First-principles data

r2SCAN+rVV10 run on SrRbI2Br in P4/mmm finished: shortest Sr–Br bond length = 2.92 Å, shortest Sr–I bond length = 3.19 Å, shortest Rb–I bond length = 4.33 Å
r²SCAN run on Ni4CeSi in Cmmm finished: shortest Ni–Si bond length = 2.38 Å, shortest Ce–Ni bond length = 2.73 Å
r²SCAN run on WMn4Al in F-43m finished: shortest Mn–Mn bond length = 2.36 Å, shortest Mn–Al bond length = 2.79 Å, shortest W–Mn bond length = 2.79 Å
r2SCAN+rVV10 run on C12H12ClNO5 in P21 finished: shortest H–O bond length = 0.98 Å, shortest H–N bond length = 1.03 Å, shortest C–H bond length = 1.08 Å, shortest C–O bond length = 1.21 Å, shortest C–C bond length = 1.39 Å, shortest C–Cl bond length = 1.74 Å
r²SCAN run on Sc2C in Pnnm finished: shortest Sc–C bond length = 2.30 Å
r2SCAN+rVV10 run on K5HBr4 in I4/mmm finished: shortest K–H bond length = 2.96 Å, shortest K–Br bond length = 3.15 Å
r2SCAN+rVV10 run on BiFrTe2 in R-3m finished: shortest Bi–Te bond length = 3.17 Å, shortest Fr–Te bond length = 3.85 Å
r2SCAN+U+rVV10 run on ordered TiI1.5Cl0.5 in Pmn21 finished: shortest Ti–Cl bond length = 2.59 Å, shortest Ti–I bond length = 2.91 Å
r²SCAN run on PtY2SrO5 in P4/mbm finished: shortest Pt–O bond length = 1.99 Å, shortest Y–O bond length = 2.20 Å, shortest Sr–O bond length = 2.91 Å
r²SCAN run on EuIr3Ge7 in R-3c finished: shortest Ir–Ge bond length = 2.51 Å, shortest Eu–Ir bond length = 3.21 Å
r2SCAN+rVV10 run on C12H12CuN10O2 in P21/c finished: shortest O–H bond length = 0.98 Å, shortest C–H bond length = 1.08 Å, shortest N–N bond length = 1.31 Å, shortest C–N bond length = 1.33 Å, shortest Cu–N bond length = 2.00 Å
r²SCAN run on Zr2Zn3Al in Fmmm finished: shortest Zn–Zn bond length = 2.46 Å, shortest Zn–Al bond length = 2.49 Å, shortest Zr–Zn bond length = 2.94 Å, shortest Zr–Al bond length = 2.96 Å
r²SCAN run on KMoSbO6 in Ima2 finished: shortest Mo–O bond length = 1.71 Å, shortest Sb–O bond length = 1.96 Å, shortest K–O bond length = 2.75 Å
r²SCAN run on InTiZrN in P-3m1 finished: shortest Ti–N bond length = 2.12 Å, shortest Zr–N bond length = 2.25 Å, shortest Ti–In bond length = 3.00 Å
r²SCAN run on SnPdBaGe2 in I4mm finished: shortest Pd–Ge bond length = 2.56 Å, shortest Pd–Sn bond length = 2.74 Å, shortest Ba–Ge bond length = 3.50 Å
r2SCAN+rVV10 run on C10H8O5 in P-1 finished: shortest H–O bond length = 0.97 Å, shortest C–H bond length = 1.06 Å, shortest C–C bond length = 1.21 Å, shortest C–O bond length = 1.23 Å
r2SCAN+U run on Bi2CoTiO6 in Pm finished: shortest Ti–O bond length = 1.76 Å, shortest Co–O bond length = 1.93 Å, shortest Bi–O bond length = 2.14 Å
r2SCAN+rVV10 run on HfCu2Li2Te4 in C2/m finished: shortest Cu–Te bond length = 2.61 Å, shortest Li–Cu bond length = 2.73 Å, shortest Hf–Te bond length = 2.89 Å
r2SCAN+rVV10 run on Rb3IBrF in C2/m finished: shortest Rb–F bond length = 2.67 Å, shortest Rb–Br bond length = 3.48 Å, shortest Rb–I bond length = 3.65 Å
r2SCAN+U run on KVCl2F in P4/mmm finished: shortest V–F bond length = 2.04 Å, shortest V–Cl bond length = 2.53 Å, shortest K–Cl bond length = 3.25 Å
r²SCAN run on VNb2Ge2 in P4/mbm finished: shortest Ge–Ge bond length = 2.54 Å, shortest Nb–Ge bond length = 2.58 Å, shortest V–Ge bond length = 2.59 Å
r2SCAN+rVV10 run on C26H24CuN6O6 in P-1 finished: shortest N–H bond length = 1.03 Å, shortest H–C bond length = 1.08 Å, shortest C–O bond length = 1.23 Å, shortest N–C bond length = 1.33 Å, shortest C–C bond length = 1.37 Å, shortest N–Cu bond length = 1.96 Å
r²SCAN run on Al2O3 in Pnnm finished: shortest Al–O bond length = 1.67 Å
r²SCAN run on YBaSi4 in Pbam finished: shortest Si–Si bond length = 2.37 Å, shortest Y–Si bond length = 2.98 Å, shortest Ba–Si bond length = 3.43 Å
r2SCAN+rVV10 run on BaSrS2 in P4/nmm finished: shortest Sr–S bond length = 2.97 Å, shortest Ba–S bond length = 3.11 Å
r²SCAN run on Cd2SiF8 in C2/m finished: shortest Si–F bond length = 1.68 Å, shortest Cd–F bond length = 2.23 Å
r²SCAN run on GaNaO2 in Pbca finished: shortest Ga–O bond length = 1.84 Å, shortest Na–O bond length = 2.27 Å
r2SCAN+rVV10 run on RuLiRbCl6 in P312 finished: shortest Ru–Cl bond length = 2.34 Å, shortest Li–Cl bond length = 2.50 Å, shortest Rb–Cl bond length = 3.23 Å
r2SCAN+U run on NiSeO4 in C2/c finished: shortest Se–O bond length = 1.65 Å, shortest Ni–O bond length = 1.99 Å
r²SCAN run on RuMnTaTi in F-43m finished: shortest Ta–Mn bond length = 2.65 Å, shortest Ti–Mn bond length = 2.65 Å, shortest Ti–Ru bond length = 2.65 Å
r2SCAN+rVV10 run on K3TeS2 in P-62m finished: shortest S–S bond length = 2.15 Å, shortest Te–Te bond length = 2.77 Å, shortest K–S bond length = 3.10 Å
r²SCAN run on GaCu in C2/m finished: shortest Cu–Ga bond length = 2.46 Å